slab model of the orthorhombic Pca21 Hf0.5Zr0.5O2 (100) surface (free-standing, 6 cation layers), polar axis c, Hf and Zr in alternate planes, 1×2 cell, bare, doped with 1 La for Hf and 1 interstitial H per 51 Å² cell, dopants in the outermost cation layer at the face with the lower vacuum level before doping; r2SCAN+rVV10 (remark: not checked against measurements; the doped film is only metastable; the k-mesh can miss a band edge); ionisation energy (face with the higher vacuum level before doping) 7.59 eV; ionisation energy (face with the lower vacuum level before doping) 6.39 eV; electron affinity (face with the higher vacuum level before doping) 3.44 eV; electron affinity (face with the lower vacuum level before doping) 2.24 eV; calculated band gap (counting any surface states) 4.15 eV
α-quartz SiO2 in P3221, interstitial Si, in its lowest form at each charge; HSE06 (remark: a doubtful state; depends on the cell's size; an unsure charge correction; energies and stresses disagree on it; not checked against measurements); relaxation volume (charge +4, Fermi level at the valence band top) 0.6 Å³; relaxation volume (charge +4, Fermi level at the conduction band bottom) 68.0 Å³
third transition state of the Si-O cleavage reaction in the aqueous etching of SiO2 by NH3 (modeled with the Si(OH)2F-OSiH3 cluster), 3 further explicit waters, etchant at 1 mol/L, associative path; at this point: 3 H transfers; ωB97M-V/SMD//B3LYP-D4; Si-O Wiberg bond order (bond to the leaving group) 0.50; intrinsic atomic orbital charge on the central Si 1.84 e; intrinsic atomic orbital charge on the leaving O -0.97 e
gas-phase atomization of ReI to Re + I; CCSD(T)//ωB97X-D3(BJ) (remark: not checked against measurements; includes a large, rough spin-orbit shift; a ground state's spin is unsure); bond dissociation energy at 0 K 1.89 eV
bare W(110) substrate, ordered monolayer of the thiol C12H26S (R-SH → RS* + ½ H2, R = dodecyl), areal density 4.72 nm⁻², 1-molecule supercell; optB88-vdW on rev-vdW-DF2 geometries (remark: not checked against measurements; noisy by about 0.05 eV); work function of the uncoated surface 5.07 eV
the gas-phase dissociation SiHCl2 → SiCl2 + H; CCSD(T)//ωB97X-D3(BJ) (remark: not checked against measurements); bond dissociation energy at 0 K 1.98 eV
InGaZnO4 in the amorphous state, O atom (bonded to 2 In and 2 Zn; 3.84 Å from the defect) at an O vacancy holding one H (charge +1; as H on metal; the missing O was bonded to 1 In, 1 Ga and 2 Zn; nearest metals Ga at 1.9 Å, In at 2.3 Å, Zn at 2.6 Å, Zn at 3.1 Å and In at 3.6 Å); r2SCAN (remark: not checked against measurements; a learned potential made the glass; includes a lasting rearrangement of the glass; without the cell's charged background, about 0.2 eV higher per unit of positive charge; with the core hole its sign may differ); initial-state O 1s binding-energy shift (relative to its element's mean in the defect-free film) 0.11 eV; initial-state O 1s binding-energy shift (relative to the same atom without the defect) -0.10 eV
amorphous In-Zn-O with In:Zn = 1:2, O atom (neighbours Zn at 1.91 Å (which has 4 O), Zn at 1.95 Å (3 O), Zn at 1.98 Å (4 O), In at 2.15 Å (6 O); 2.37 Å from the defect) at an O vacancy holding one H (charge -1; as H on metal; the missing O was bonded to 2 In and 2 Zn; nearest metals Zn at 1.9 Å, Zn at 2.0 Å, In at 2.2 Å, In at 2.4 Å and Zn at 3.3 Å); r2SCAN ΔSCF (remark: not checked against measurements; a learned potential made the glass; it may ionize in a larger cell; metals trap two of the electrons, and in HSE06 such forms are almost never as stable as charge +1; without the cell's charged background, about 0.2 eV higher per unit of positive charge); core-level O 1s binding-energy shift (relative to its element's mean in the defect-free film) 0.36 eV